{"compound": "hexagonal Au3Pd3Mg", "space_group": "P63/m", "method": "DFT-HSE06", "density of states N(E) averaged over approximately E_F ± 0.4 eV [states/eV per atom]": 0.222}